Computed values

tellurium tetrafluoride (TeF4) (space group No. 19) by DFT-r2SCAN -> electronic permittivity by r2SCAN 2.63
Y2CuSb4 (space group No. 115) by derived from r²SCAN+rVV10, and from the RPA on the lowest face (on RPBE's orbitals, with r²SCAN+rVV10's relaxation) -> ratio of shear modulus times atomic spacing to surface energy by the RPA 13.1
La9Ni2In3 (space group P-3m1) by DFT-r2SCAN -> density 6.41 g/cm³, energy above competing phases 82 meV/atom, cohesive energy 4.05 eV/atom, states at Fermi level 1.09 per eV per atom
cubic nickel oxide by DFT-r2SCAN -> density 6.88 g/cm³, energy above competing phases -60 meV/atom, cohesive energy 4.91 eV/atom; vs observed: density 6.7 g/cm³ (bunsenite), cohesive energy 915 kJ/mol, or 4.74 eV per atom (heats of formation)
CaLaCo4Ge4 (space group No. 123) by DFT-r2SCAN -> net moment 0.0 μB/atom
Au2Sb3 (space group No. 194) by r²SCAN+D4 -> computed band gap 0.0 eV
tetragonal strontium tungstate by an optimally tuned hybrid (PBE-based) -> tuned share of exact exchange at short range 25.3 %, spread of the Wannier function that it's tuned on 1.09 Å²
delta-calcium tellurite(110) slab by r²SCAN+rVV10 -> surface energy 0.7 J/m2
MgNi7Ge12O32 (space group Cm) by r²SCAN+U -> density 5.67 g/cm³, energy above competing phases 74 meV/atom
Mg2Ge3O8 (space group No. 12) by DFT-r2SCAN -> depth of the self-trapped hole's level 2.20 eV, hole self-trapping energy 0.92 eV
Mg2AlAsN4(110) slab (space group No. 1) by DFT-r2SCAN -> surface energy 1.6 J/m2
La4Pt3Te (space group No. 63) by DFT-r2SCAN -> volume 28 Å³/atom
Ag3SeF2 (space group No. 14) by DFT-HSE06 -> computed band gap 1.0 eV
Zr2Ir6B(110) slab (space group No. 225) by DFT-r2SCAN -> work function 4.5 eV
beta-silicon triboride by DFT-HSE06 -> net moment 0.0 μB/atom
CrTi15N16 (space group No. 229) by DFT-r2SCAN -> volume 9 Å³/atom